DFT results

SrAl (space group Cmcm, orthorhombic) was studied in DFT-r2SCAN, where its density of states within about 0.4 eV of the Fermi energy equals 0.692 states/eV per atom. Within DFT-r2SCAN, iron-site titanium (Ti_Fe) (next to 2 Fe and 6 Si) in diiron silicide (space group P-3m1, trigonal) (site fraction 1/24) (remark: doubtful) is found to have a density of states within about 0.4 eV of the Fermi energy of 0.473 states/eV per atom, a spin polarisation in the vicinity of the Fermi level of 7.01 %, a total spin magnetic moment of the cell of 26.3 Bohr magnetons and a maximum site-projected spin moment of 2.788 Bohr magnetons. Within DFT-r2SCAN, AgAl₅ (space group P3m1, trigonal) is found to have a density of states within about 0.4 eV of the Fermi energy of 0.342 states/eV per atom. Within TM, orthorhombic ruthenium diboride is found to have a density of states within about 0.4 eV of the Fermi energy of 0.245 states/eV per atom. Within DFT-r2SCAN, Ge₃Bi₂Te₆ (space group Cm, monoclinic) is found to have a density of states within about 0.4 eV of the Fermi energy of 0.264 states/eV per atom. Within rMS-RPBEl, HfTi₂Sb (space group P2₁/m, monoclinic) is found to have a density of states within about 0.4 eV of the Fermi energy of 0.787 states/eV per atom. Within HISS, a neutral vacant carbon site (Va_C) in Hf₄CN₃ (space group C2/m, monoclinic) (simulation box of 48 atoms) is found to have a density of states within about 0.4 eV of the Fermi energy of 0.231 states/eV per atom. Within DFT-PBEsol, Ba₃SrCa₂Mg₂ (space group Immm, orthorhombic) is found to have a density of states within about 0.4 eV of the Fermi energy of 1.226 states/eV per atom and an E_mix (ref. Ba₃Sr₃Mg₂ and Ba₃Ca₃Mg₂, both Immm) of -1.606 meV atom⁻¹. Within DFT-PBEsol, O substituting for N (site 2 of 3) in Hf5TiC3N3 (space group P3m1) (1 in 9) is found to have a density of states within about 0.4 eV of the Fermi energy of 0.253 states/eV per atom. Within DFT-PBEsol, Pt₈Cu (space group I4/mmm, tetragonal) is found to have a density of states within about 0.4 eV of the Fermi energy of 1.311 states/eV per atom. Hf₂WTiO₈ (space group Pm, monoclinic) was studied in DFT-HSE06, where its density of states within about 0.4 eV of the Fermi energy equals 0.080 states/eV per atom, its spin polarisation in the vicinity of the Fermi level equals 99.97 % and its maximum site-projected spin moment equals 0.721 Bohr magnetons. Au substituting for Pd in BaPd3Ga2 (space group P6/mmm) (1 in 18) was studied in r2SCAN+SOC, where its density of states within about 0.4 eV of the Fermi energy equals 0.351 states/eV per atom. Within DFT (LDA), Sc3Hf (space group Pmmn) is found to have a density of states within about 0.4 eV of the Fermi energy of 1.545 states/eV per atom. Within DFT-PBEsol, a neutral B interstitial in CaLa3Pd12 (space group P4/mmm) (32-atom cell) is found to have a density of states within about 0.4 eV of the Fermi energy of 0.337 states/eV per atom. Within vdW-DF2, a neutral iron-on-zinc antisite defect (Fe_Zn) in MnFe₂ZnN (space group P4/mmm, tetragonal) (simulation box of 30 atoms) is found to have a density of states within about 0.4 eV of the Fermi energy of 1.122 states/eV per atom, a spin polarisation in the vicinity of the Fermi level of -20.68 %, a total spin magnetic moment of the cell of 34.23 Bohr magnetons and a maximum site-projected spin moment of 2.924 Bohr magnetons. Gallium-site mercury (Hg_Ga) in Ba₂RuIrGa₆ (space group Fm-3m, cubic) (site fraction 1/24) was studied in DFT-PBEsol, where its density of states within about 0.4 eV of the Fermi energy equals 0.397 states/eV per atom. SrGa2Al (space group Pnma) was studied in DFT-r2SCAN, where its density of states within about 0.4 eV of the Fermi energy equals 0.289 states/eV per atom. Within r2SCAN+D3(BJ), sulfur-site phosphorus (P_S) (site 1 of 7) in TaMo₃S₇Te (space group P3m1, trigonal) (site fraction 1/28) is found to have a density of states within about 0.4 eV of the Fermi energy of 0.223 states/eV per atom. A neutral La interstitial in La2Pd4Zn3In (space group P-4m2) (30-atom cell) was studied in r2SCAN+SOC, where its density of states within about 0.4 eV of the Fermi energy equals 0.544 states/eV per atom. TaS2 (space group R-3m) was studied in DFT-r2SCAN, where its density of states within about 0.4 eV of the Fermi energy equals 0.436 states/eV per atom. Cd substituting for Zn (site 3 of 3) in Sr2Pd4Zn5 (space group Fmmm) (1 in 15) was studied in HISS, where its density of states within about 0.4 eV of the Fermi energy equals 0.285 states/eV per atom. A neutral native niobium interstitial (Nbᵢ) in ZnNbF₆ (space group P312, trigonal) (simulation box of 24 atoms) was studied in r2SCAN+D3(BJ), where its density of states within about 0.4 eV of the Fermi energy equals 0.515 states/eV per atom. A neutral native lead interstitial (Pbᵢ) in Pt₅PbSi (space group P4/mmm, tetragonal) (simulation box of 28 atoms) was studied in DFT (LDA), where its density of states within about 0.4 eV of the Fermi energy equals 0.365 states/eV per atom. Within N12, iron-site molybdenum (Mo_Fe) in Hf₅FeSb₂ (space group C2/c, monoclinic) (site fraction 1/4) is found to have a density of states within about 0.4 eV of the Fermi energy of 0.903 states/eV per atom. Within DFT-HSE06, InPd₄Sb₃ (space group Imm2, orthorhombic) is found to have a density of states within about 0.4 eV of the Fermi energy of 0.321 states/eV per atom. Within r2SCAN+SOC, a neutral hafnium-on-niobium antisite defect (Hf_Nb) in HfTaNb (space group P3m1, trigonal) (simulation box of 27 atoms) is found to have a density of states within about 0.4 eV of the Fermi energy of 1.191 states/eV per atom. Within r2SCAN+SOC, Sr₂MgIr₄Sb₃ (space group C222, orthorhombic) is found to have a density of states within about 0.4 eV of the Fermi energy of 0.484 states/eV per atom. Within DFT-PBEsol, Cr substituting for V (next to 12 Co) in V3Co7 (space group C2/m) (1 in 9) is found to have a density of states within about 0.4 eV of the Fermi energy of 1.067 states/eV per atom. Magnesium-site calcium (Ca_Mg) in MgWRh₆ (space group P4/mmm, tetragonal) (site fraction 1/4) was studied in vdW-DF2, where its density of states within about 0.4 eV of the Fermi energy equals 0.853 states/eV per atom. Mg₄La₄Bi₃SbO₂ (space group Amm2, orthorhombic) was studied in TM, where its density of states within about 0.4 eV of the Fermi energy equals 0.455 states/eV per atom. Within r2SCAN-L, Pd2NiAu (space group P4/mmm) is found to have a density of states within about 0.4 eV of the Fermi energy of 0.903 states/eV per atom and a maximum site-projected spin moment of 0.897 Bohr magnetons. Within HISS, neutral krypton at an interstitial site (Krᵢ) in Ba₃Ga₂ (space group P4/mbm, tetragonal) (simulation box of 30 atoms) is found to have a density of states within about 0.4 eV of the Fermi energy of 0.819 states/eV per atom.